Crystal  System  Method  Remark  (+1/0) charge transition level above the VBM of Si0.75Ge0.25 [eV]  CTL (+1/0) depth below the Si0.75Ge0.25 CBM [eV]  (+1/0) charge transition level above the VBM of amorphous SiO2 [eV]  Depth of the (+1/0) defect level below the conduction band edge of amorphous SiO2 [eV]  (0/-1) charge transition level above the VBM of Si0.75Ge0.25 [eV]  CTL (0/-1) depth below the Si0.75Ge0.25 CBM [eV]
Si vacancy close to the SiO2/strained Si0.75Ge0.25(001) interface (in-plane lattice constant of Si)  at a depth of 0.6 Å in the Si0.75Ge0.25 from interface 2, with 2 O + 2 Si as nearest neighbors  hybrid DFT (HSE06)  one site in one model; one charge is only metastable; includes a wider rearrangement of the stack; not converged with the cell's size; this method missed its lab check  -0.06  0.97  4.33  3.14  1.60  -0.69